{"formula": "FeZn", "sg": "#123", "xc": "r2SCAN meta-GGA", "volume per atom [Å3/atom]": 12.5}
{"formula": "4H SiC(11-20)/rhombohedral Ga2O3(01-12) interface", "xc": "r²SCAN+rVV10 with HSE06 band edges", "valence band discontinuity ΔE_v (positive if higher in SiC) [eV]": 2.43, "conduction band discontinuity ΔE_c (positive if higher in SiC) [eV]": 0.937}
{"formula": "GaN/Al0.125Ga0.875N on AlN(0001)", "xc": "HSE06 with spin–orbit coupling", "conduction band discontinuity ΔE_c (positive if higher in Al0.125Ga0.875N) [eV]": 0.146, "calculated band gap E_g of GaN [eV]": 3.32, "calculated band gap E_g of Al0.125Ga0.875N [eV]": 3.58}
{"formula": "Ru on In2AsP(110)", "xc": "r²SCAN with HSE06 band edges", "remark": "this method failed a lab check: a barrier's change between two contacts on one III–V crystal; this method failed a lab check: a barrier's change between two nitrides or other such compounds on Si or Ge", "electron barrier height [eV]": -0.242, "hole barrier height [eV]": 0.993}
{"formula": "SiC2N4(100)/Ca2Ge(100) interface", "xc": "r²SCAN+rVV10 with HSE06 band edges", "valence band discontinuity ΔE_v (positive if higher in SiC2N4) [eV]": -4.12, "conduction band discontinuity ΔE_c (positive if higher in SiC2N4) [eV]": 0.750}
{"formula": "Ti8C5(0001)/Ti2AlC(0001) stack", "xc": "r²SCAN+rVV10", "work of separation W_sep [J m-2]": 5.79, "minimum atom–atom distance between film and substrate [Å]": 2.14, "interfacial contact potential [eV]": 0.139}
{"formula": "CdTe(110)/MgAl2O4(110) interface", "xc": "r²SCAN+rVV10 with HSE06 band edges", "valence band discontinuity ΔE_v (positive if higher in CdTe) [eV]": 2.72, "conduction band discontinuity ΔE_c (positive if higher in CdTe) [eV]": -3.26}
{"formula": "Mg(0001)/RbLaS2(0001) stack, coincidence cell 2", "xc": "r²SCAN+rVV10", "remark": "this method failed a lab check: work of separation", "work of separation W_sep [J m-2]": 0.146}
{"formula": "Ba2ZrO4(001) with a WN(10-10) overlayer", "xc": "r²SCAN+rVV10 with HSE06 band edges", "remark": "this method failed a lab check: a barrier's change between two metals on one substrate", "electron barrier height [eV]": 0.491, "hole barrier height [eV]": 4.12}
{"formula": "Ni8SiP2", "sg": "Immm", "xc": "r2SCAN meta-GGA", "remark": "the crystal is unstable", "−ΔE for reaction with Mg(s) [eV per Mg atom]": 2.06}
{"formula": "AuZn(100)/cubic CdS(110) stack", "xc": "r²SCAN+rVV10", "minimum atom–atom distance between film and substrate [Å]": 2.25, "interfacial dipole [eV]": -0.542}
{"formula": "vertical InOCl/PbI2 heterostructure of monolayers", "xc": "r²SCAN+rVV10 with HSE06 band edges", "remark": "this method failed a lab check: barrier for holes", "valence band discontinuity ΔE_v (positive if higher in PbI2) [eV]": 1.93}
{"formula": "KNb0.75Sb0.25O3/BaTiO3 heterostructure (substrate: BaTiO3(001))", "xc": "a dielectric-dependent hybrid with spin–orbit coupling", "valence band discontinuity ΔE_v (positive if higher in KNb0.75Sb0.25O3) [eV]": -0.357, "calculated band gap E_g of KNb0.75Sb0.25O3 [eV]": 3.18, "calculated band gap E_g of BaTiO3 [eV]": 3.19}
{"formula": "Pd2Si/BP(001) Schottky contact", "xc": "r²SCAN with HSE06 band edges", "remark": "this method failed a lab check: a barrier's change between two contacts on one III–V crystal; this method failed a lab check: a barrier's change between two nitrides or other such compounds on Si or Ge", "electron barrier height [eV]": 1.45, "hole barrier height [eV]": 0.496}
{"formula": "TiN(100)/NaBr(100) stack", "xc": "r²SCAN+rVV10", "minimum atom–atom distance between film and substrate [Å]": 3.14, "interfacial dipole [eV]": 0.664}
{"formula": "Fd-3m YNi2(111) on P-3m1 Ag2BaS2(0001)", "xc": "r²SCAN+rVV10", "remark": "this method failed a lab check: work of separation", "work of separation W_sep [J m-2]": 2.67}
{"formula": "Sb2Te(0001)/ZrN(100) stack", "xc": "r²SCAN+rVV10", "work of separation W_sep [J m-2]": 0.960, "minimum atom–atom distance between film and substrate [Å]": 3.02, "interfacial contact potential [eV]": 2.05}
{"formula": "Pmc21 InGaN2(110) [wurtzite (10-10)] on P212121 BaGeO3(001)", "xc": "r²SCAN+rVV10 with HSE06 band edges", "valence band discontinuity ΔE_v (positive if higher in InGaN2) [eV]": 2.31, "conduction band discontinuity ΔE_c (positive if higher in InGaN2) [eV]": -1.60}
{"formula": "W2CuAl5", "sg": "#123", "xc": "r2SCAN meta-GGA", "elastic shear modulus [GPa]": 118, "Young's modulus (Y) [GPa]": 286}
{"formula": "Ag2BaGeS4(001) with a TiN(100) overlayer", "xc": "r²SCAN+rVV10 with HSE06 band edges", "remark": "this method failed a lab check: a barrier's change between two metals on one substrate", "electron barrier height [eV]": 0.0282, "hole barrier height [eV]": 1.60}
{"formula": "Cu3Al(100)/Cs2P3(111) stack, coincidence cell 2", "xc": "r²SCAN+rVV10", "remark": "this method failed a lab check: work of separation", "work of separation W_sep [J m-2]": 0.575}
{"formula": "YTa2N4", "sg": "#62", "xc": "r2SCAN meta-GGA", "ΔE_f [eV atom⁻¹]": -1.49}
{"formula": "Au(100)/NiO(100) stack", "xc": "r²SCAN+rVV10", "remark": "this method failed a lab check: work of separation", "work of separation W_sep [J m-2]": 1.28}
{"formula": "In0.5Ga0.5As0.8125P0.1875/In0.75Ga0.25As0.3125P0.6875 heterostructure (substrate: InP(001))", "xc": "HSE06 with spin–orbit coupling", "conduction band discontinuity ΔE_c (positive if higher in In0.75Ga0.25As0.3125P0.6875) [eV]": 0.103, "valence band discontinuity ΔE_v (positive if higher in In0.5Ga0.5As0.8125P0.1875) [eV]": 0.199, "calculated band gap E_g of In0.5Ga0.5As0.8125P0.1875 [eV]": 0.789, "calculated band gap E_g of In0.75Ga0.25As0.3125P0.6875 [eV]": 1.09}
{"formula": "BaAgP(10-10)/Cu2HgSiTe4(001) stack", "xc": "r²SCAN+rVV10", "work of separation W_sep [J m-2]": 0.817, "minimum atom–atom distance between film and substrate [Å]": 2.31, "interfacial dipole [eV]": -0.594}
{"formula": "amorphous SiO2/HfO2 with a mixed-oxide dipole layer (50% Pb, 50% Sr)", "xc": "r2SCAN meta-GGA", "remark": "a learned potential made the glass", "thickness increment Δt [Å]": 2.77, "energy difference ΔE per cation relative to the parent oxide crystal [eV]": -0.796}
{"formula": "Ti(10-10)/TiN(100) stack", "xc": "r²SCAN+rVV10", "work of separation W_sep [J m-2]": 3.60, "minimum atom–atom distance between film and substrate [Å]": 2.01, "interfacial contact potential [eV]": 1.14}
{"formula": "δ-NbN(100)/MgO(100) stack, coincidence cell 2", "xc": "r²SCAN+rVV10", "remark": "this method failed a lab check: work of separation", "work of separation W_sep [J m-2]": 2.29}
{"formula": "AgCdAlTe3", "sg": "#8", "xc": "r2SCAN meta-GGA", "elastic shear modulus [GPa]": 15, "Young's modulus (Y) [GPa]": 42}
{"formula": "Pd(001) on YVO4(100) (zircon structure)", "xc": "r²SCAN+rVV10 with HSE06 band edges", "electron barrier height [eV]": 0.776}
{"formula": "MgO(100)/KYS2(10-14) interface", "xc": "r²SCAN+rVV10 with HSE06 band edges", "valence band discontinuity ΔE_v (positive if higher in MgO) [eV]": -0.540, "conduction band discontinuity ΔE_c (positive if higher in MgO) [eV]": 2.90}
{"formula": "CaZrO3(001) (orthorhombic perovskite structure) with a W(110) overlayer", "xc": "r²SCAN+rVV10 with HSE06 band edges", "electron barrier height [eV]": 1.65}